With r²SCAN+rVV10 on r²SCAN geometries, we obtain for the recoil ejection of W from the surface of initially adsorbate-free W(110) slab with H added at an areal density of 10.6 nm⁻² (W launched straight out along the surface normal, 10×W-W + 3×W-H bonds, 1.06 Å under the highest atom, A = 0.85 nm², T = 0 K) (remark: the same calculation in r2SCAN missed its lab check on differences between elements' cohesive energies; the free atom's calculated spin isn't the real one's) a neutral W removal energy at frozen geometry of 10.67 eV.

With PBEsol, we obtain for V randomly substituted for Si in trivanadium silicide [Pm-3n] (defect-to-lattice-site ratio 6.2:100, corresponding to 25% of the silicon positions) a minimum interatomic distance r_min for Si-Si pairs of 3.98 Å, a minimum Si–V nearest-neighbor distance of 2.57 Å and a minimum interatomic distance r_min for V-V pairs of 2.30 Å.

Calculations on CH3CH2I adsorbed on Ir(111) precovered with 1.9 (Cp) per nm² (1.61 nm² cell) with rev-vdW-DF2 (remark: the layer has a lower arrangement that the search missed) yield a Bader net charge Q_ads of 0.19 e, an adsorbate-induced work function change of -0.31 eV and a largest harmonic frequency of the adsorbed species of 3031 1/cm.

With PBE0-D3(BJ)//ωB97X-D3(BJ), we obtain for the gas-phase ligand exchange Rh(hfac)(CO)2 + AlCl3 → RhCl(CO)2 + Al(hfac)Cl2 (hfac: hexafluoroacetylacetonate) (remark: not checked against measurements) an enthalpy of the singlet transition state for step 2 of 2 relative to the separated reactants at 298 K of -85.6 kJ mol⁻¹.

With rev-vdW-DF2, we obtain for solid Fe(C15H19)2 (C15H19 has SMILES CC(C)c1c[c-](C(C)C)c2ccccc12) (4 formula units per primitive cell of the P21/c molecular crystal) (remark: this method missed its lab check on differences between like compounds; this functional's sublimation energies depend on the pseudopotentials) a static energy of sublimation ΔE_sub, phonons and molecular vibrations excluded of 146.5 kJ mol⁻¹, an estimated sublimation enthalpy ΔH_sub at 298 K (static ΔE_sub − 2RT) of 141.5 kJ mol⁻¹, an intermolecular cohesive energy (molecules fixed in their crystal conformation) of 153.2 kJ mol⁻¹ and a monomer relaxation energy E(optimized) − E(crystal geometry) of -6.7 kJ mol⁻¹.

With harmonic transition-state theory on RPBE//rev-vdW-DF2, we obtain for the surface step HCOOH* + F* → HCOO* + HF* on the (111) face of platinum a common logarithm of the rate constant of the back reaction in s⁻¹ per site, at 300 °C and unit coverages of 6.2.

Calculations on a Ga atom (with a share of the trapped electrons; neighbours O at 1.88, 1.94 and 2.08 Å; nearest metal Ga at 2.38 Å; 4.11 Å from the defect) at interstitial H (charge -1; as a hydroxyl; nearest metals Ga at 2.4 Å, Ga at 2.5 Å, Ga at 2.9 Å, Ga at 3.0 Å and Ga at 3.2 Å) in amorphous Ga-Zn oxide (Ga:Zn = 5:1) with r²SCAN ΔSCF (remark: not checked against measurements; a learned potential made the glass; metals trap two of the electrons; includes a lasting rearrangement of the glass; without the cell's charged background, about 0.2 eV higher per unit of positive charge) yield a core-electron binding energy shift ΔCEBE of Ga 2p from the Ga mean in the defect-free film of -0.48 eV.

With ωB97M-V//r²SCAN+rVV10, we obtain for the reaction Al* + F* + Hacnac(g) → Al(acnac)* + HF(g) (acnac = 4-iminopent-2-en-2-olate) at a top Al atom (originally bonded to 3 F and 3 O) on F-terminated α-Al2O3(0001) (10.2 F/nm²) (1.37 nm² supercell with the surface rebuilt) (remark: not checked against measurements; the surface has many rebuilt forms, and lower ones may exist) a ligand-uptake reaction energy of -1.98 eV.

Calculations on a surface O atom (bonded to H and Hf, and to Si of the adsorbate; 0.1 Å below the adsorbate-free surface's top heavy atom; one of 2 alike) beside intact adsorbed SiBr4 on amorphous HfO2 with 6.7 OH per nm² (coverage 0.84 per nm²) with PBEsol ΔSCF on r²SCAN+rVV10 geometries (remark: its lab check passed, but had no case like this; one small patch, and a learned potential made the glass; at best metastable, as a reacted form is lower) yield a binding energy E_b of the oxygen 1s level with respect to the vacuum level of the surface without adsorbates (calibrated to one measured line) of 536.95 eV and an O 1s chemical shift referenced to the substrate's own O 1s line of 2.44 eV.

With PBEsol on r²SCAN geometries, we obtain for interstitial Al in Ta4N3 [I4/mmm] (vacancy-ordered rock-salt structure) (remark: not checked against measurements) a heat of solution of Al from bulk aluminum of 5.76 eV.

Calculations on the band of the C-C stretch of CH bonded to two C and Ru (mixed with the bend of CH bonded to two C and Ru; the higher in wavenumber of 2 such; 2 modes per cell) at the reacting site after the step Si-H* + RuCp2 → Si-Ru(C5H5)* + CpH on H-saturated Si(100)-2×1 (two H per dimer, one on each Si) (simulation cell of 1.2 nm²) with r²SCAN+rVV10 (remark: not checked against measurements; the product may have lower forms) yield an IR band intensity per simulation cell (electric field along the surface normal) of 1.2 km/mol.

With DD-r²SCAN, we obtain for a S-on-Zn antisite defect (S(Zn)) in zinc-blende ZnS [F-43m] (total spin moment of 0 μB in the +2 charge state and 1 μB in the +1 charge state) (remark: the spin is unsure; a lower electronic state was found; such values missed their lab check) an E_rel (q = +2, from the q = +1 geometry) of 0.52 eV, a dimensionless Huang–Rhys coupling constant S for the defect relaxing in charge state +2 from its charge +1 geometry of 21, an effective phonon frequency ħΩ for charge state +2 in the +2/+1 configuration coordinate diagram of 23 meV, an E_rel (q = +1, from the q = +2 geometry) of 1.28 eV, a dimensionless Huang–Rhys coupling constant S for the defect relaxing in charge state +1 from its charge +2 geometry of 69 and an effective phonon frequency ħΩ for charge state +1 in the +2/+1 configuration coordinate diagram of 18 meV.

Calculations on CH3CH2CHC adsorbed on Al/Cu-terminated η2-CuAl(001) (axes b < c < a) with rev-vdW-DF2 (remark: this method missed its lab check) yield a formation energy referenced to gas-phase CH4 and H2 of 3.97 eV.

Calculations on the etch step (*GeH)(*Si)2Si(OH) + H2O(g) + H2O(g) → (*Si)2Si(OH)2 + *GeH2 + H2O(g) (H2O breaking the Si-Ge dimer bond, with a second H2O as the proton's relay) on Si0.5Ge0.5(100) fully covered by OH–Si–Ge–H dimers, with the adsorbates on alternating sides of the row (silicon atom with starting bonds of 1.66 Å to oxygen, 2.35 and 2.36 Å to silicon and 2.47 Å to germanium, losing the 2.47 Å bond, 1.22 nm² simulation cell) with rev-vdW-DF2//r²SCAN+rVV10 (remark: r2SCAN+rVV10 missed its lab check on barriers; one random arrangement of the alloy) yield a ΔE‡ relative to the adsorbed reactants of 1.08 eV, a ΔE‡ measured from the separated reactants of -0.20 eV and a backward activation energy E_a,b (adsorbed products as reference) of 1.05 eV.

With rev-vdW-DF2, we obtain for Rh(acac)(cod) adsorbed on Rh(211) precovered with 7.3 CO per nm² (1.78 nm² cell, acac: acetylacetonate, cod: 1,5-cyclooctadiene) a shortest Rh(adsorbate)–Rh(surface) bond length of 2.73 Å, a shortest O–Rh bond length between adsorbate and surface of 2.04 Å, a shortest C–Rh bond length between adsorbate and surface of 2.16 Å, a r_max(C–C), adsorbate-internal bonds of 1.54 Å, a longest C-O bond length in the adsorbate of 1.35 Å and a Rh-O bond length of the adsorbed species of 2.12 Å.

With HSE06 on r²SCAN geometries, we obtain for an O atom (bonded to 2 Ga and 1 Zn; 3.65 Å from the defect) at interstitial H (charge +1; as a hydroxyl; nearest metals Ga at 2.4 Å, Zn at 2.4 Å, Zn at 2.5 Å, Zn at 2.9 Å and Zn at 3.0 Å) in a-GaZnO (Ga:Zn = 1:2) (remark: such values missed their lab check; a learned potential made the glass; includes a lasting rearrangement of the glass) a ¹⁷O quadrupolar coupling constant C_Q of 4.65 MHz.

Calculations on substitutional Ga on the Al site adjacent to substitutional S on the N site (Ga(Al)–S(N)) in wurtzite aluminum nitride (charge 0, spin 1/2, about Cs symmetry, nucleus: Al with 4 N at 1.89 to 1.92 Å, 2.64 Å from the atom with the most spin, mean of 2 alike) with PBEsol on HSE06 geometries yield a Voronoi spin population of the atom of 0.063 electrons.

With PBEsol, we obtain for the band of the antisymmetric Si-O stretch of O bonded to two Si (one mode per cell) at the reacting site after the step O-H* + SiH3(NiPr2) → O-SiH3* + HNiPr2 on amorphous SiO2 with 4.1 OH per nm² (1.5 nm² cell) (remark: such values missed their lab check in r2SCAN+rVV10; one small patch, and a learned potential made the glass; the product may have lower forms) a harmonic frequency of 1101 1/cm.

With RPBE//r²SCAN+rVV10, we obtain for the reaction LaI2* + Cl* → La vacancy + LaClI2(g) at a top La atom (originally bonded to 8 Cl) on (10-10) LaCl3 (cell area 1.96 nm²) (remark: not checked against measurements) an E_des of the etch product of 2.22 eV.

With RPBE//rev-vdW-DF2, we obtain for RuOF4* on Zn-precovered Ru(0001), 15.7 Zn nm⁻² (A = 1.02 nm²) (remark: the same calculation in rev-vdW-DF2 missed its lab check on clean surfaces; an adsorbed state may be short-lived) a binding energy to the surface (negative if bound) of -1.64 eV.

Calculations on P substituting for Ru at the coincidence interface of RuAl(110) with N-terminated TiN(111) (area per solute 1.64 nm², supercell with 13:21 surface cells, rotation angle 11.3°, in-plane strains in TiN of 1.7% and -1.2%) with PBEsol (remark: not checked against measurements; an idealized interface, with no sites tried inside the TiN) yield an energy of the solute at its most stable segregation site minus that on a substitutional site in bulk RuAl of -1.31 eV.

Calculations on the cleavage by F⁻ with NH4⁺ of the Si–N bond of Si(OSiH3)(NH2)2–NHSiH3, a silicon oxynitride cluster, in aqueous medium (3 extra explicit H2O, [preassociated etchant] = 1 M, associative mechanism) with r²SCAN-D4/SMD//B3LYP-D4 (remark: this method missed its lab check; probably overstates the barrier, as another protonated group would leave first; ωB97M-V's Si-N barriers are far below those from measured etch rates) yield an overall free-energy barrier ΔG‡ (25 °C, largest climb from the reactants or any earlier minimum, even an off-pathway one) of 47.6 kJ mol⁻¹ and a common logarithm of the transition-state theory (TST) rate per bond per second with 1 molar pre-associated etchant at 25 °C of 4.5.

With harmonic transition-state theory on RPBE//rev-vdW-DF2, we obtain for AlH(CH3)2(ads) → Al(CH3)2(ads) + H(ads) on Al-terminated Al3Ti(110), CH3CH(CH3)O-precovered at 3.6 nm⁻² (A = 1.4 nm²) (remark: the layer rearranges into a higher form than its reference, and a lower one may exist; the barrier may be too low, as DFT didn't follow the whole path) a base-10 logarithm of the reaction probability per incident gas molecule at 300 °C, if not blocked by the layer of -18.3.

Calculations on *HCO → *CO + *H on the Hf/N-terminated HfN(100) facet with harmonic transition-state theory on optB88-vdW//rev-vdW-DF2 (remark: the same calculation in rev-vdW-DF2 missed its lab check on barriers; no saddle was found on the path) yield a 200 °C forward rate constant, log10(k/s⁻¹) of 6.2, a 300 °C forward rate constant, log10(k/s⁻¹) of 7.6, a 400 °C forward rate constant, log10(k/s⁻¹) of 8.7 and a common logarithm of the rate constant of the back reaction in s⁻¹ per site, at 300 °C and unit coverages of 7.7.